Relaxed structures from a DFT study of the aqueous oxidation of the Si-H bond of Si(SiH3)(OH)2-H (a cluster model of silicon) by H2O2 with F⁻; 3 further explicit waters, its parts already together, multistep oxidation

They can include metastable forms and fragments. Learned potentials proposed many of the starting structures.

The reactants' complex (1 F, 14 H, 7 O and 2 Si atoms, charge -1, singlet), relaxed in B3LYP-D4 in a continuum of water:
24
pbc="F F F"
O 0.779 -0.051 -1.514
Si 1.575 -1.187 -0.608
O 0.549 -2.09 0.299
Si 3.146 0.012 0.67
H 2.255 -2.169 -1.495
O -2.831 -0.405 -0.287
O -3.063 1.01 -0.127
F -1.321 -1.016 1.648
O -0.386 1.279 2.427
O -1.507 -0.826 -2.631
O -0.576 2.027 -0.216
H -0.026 -0.347 -2.029
H -0.163 -1.651 0.862
H 4.011 0.855 -0.201
H 2.486 0.902 1.662
H 4.026 -0.93 1.414
H -2.15 1.409 -0.244
H -2.257 -0.654 0.514
H 0.53 1.143 2.712
H -0.724 0.37 2.193
H -1.858 -0.211 -3.293
H -2.047 -0.671 -1.815
H -0.038 1.35 -0.683
H -0.411 1.853 0.743

The products' complex (1 F, 14 H, 7 O and 2 Si atoms, charge -1, singlet), relaxed in B3LYP-D4 in a continuum of water:
24
pbc="F F F"
O -0.443 0.848 -0.86
Si 0.62 1.206 0.351
O -0.242 1.604 1.722
Si 1.975 2.954 -0.412
H -0.096 -2.343 -1.484
O 1.565 -0.05 0.772
O -0.578 -2.881 -0.819
F 0.494 -2.207 1.488
O -1.571 -0.897 2.459
O -2.394 -0.867 -0.224
O 0.648 -1.056 -2.614
H -1.228 0.261 -0.637
H -0.912 2.302 1.651
H 3.018 3.287 0.594
H 2.649 2.579 -1.683
H 1.158 4.173 -0.659
H -0.129 -2.679 0.045
H 1.152 -0.933 1.068
H -1.211 0.009 2.427
H -0.804 -1.46 2.166
H -1.878 -1.661 -0.506
H -2.286 -0.871 0.756
H 0.223 -1.022 -3.484
H 0.272 -0.296 -2.116

An intermediate (1 F, 14 H, 7 O and 2 Si atoms, charge -1, singlet), relaxed in B3LYP-D4 in a continuum of water:
24
pbc="F F F"
O 0.36 0.621 0.462
Si -1.638 0.698 0.166
O -1.647 -0.808 -0.55
Si -1.148 2.648 -1.069
H -1.703 0.691 1.648
O -4.203 -0.021 0.5
O -3.36 0.996 -0.129
F 1.325 -1.125 1.989
O 0.162 -2.704 0.276
O 2.109 0.005 -1.483
O 3.484 -1.252 0.526
H 0.945 0.473 -0.332
H -0.957 -1.464 -0.286
H -0.713 3.736 -0.147
H -0.02 2.401 -2.01
H -2.284 3.18 -1.87
H -3.939 -0.83 0.022
H 0.705 -0.046 1.151
H -0.322 -3.411 0.727
H 0.616 -2.192 0.999
H 2.723 -0.433 -0.838
H 2.605 0.758 -1.838
H 4.184 -0.717 0.928
H 2.715 -1.203 1.16

An intermediate (1 F, 14 H, 7 O and 2 Si atoms, charge -1, singlet), relaxed in B3LYP-D4 in a continuum of water:
24
pbc="F F F"
O 2.014 1.901 -0.316
Si 0.197 1.779 -0.12
O 0.164 0.417 -1.139
Si 0.482 1.333 2.191
H 0.039 3.12 -0.763
O -2.183 0.791 0.805
O -1.61 1.898 0.042
F 3.633 0.357 0.541
O 1.153 -1.956 -0.226
O -1.188 -3.285 -0.705
O -2.31 -0.896 -1.331
H 2.292 2.146 -1.213
H 0.868 -1.058 -0.537
H 1.754 1.893 2.738
H -0.605 1.885 3.047
H 0.546 -0.134 2.472
H -2.362 0.125 0.097
H 2.924 1.014 0.166
H -0.299 -2.885 -0.523
H 1.29 -1.853 0.728
H -1.044 -3.9 -1.44
H -2.008 -1.829 -1.178
H -0.731 0.071 -1.342
H -3.015 -0.932 -1.993
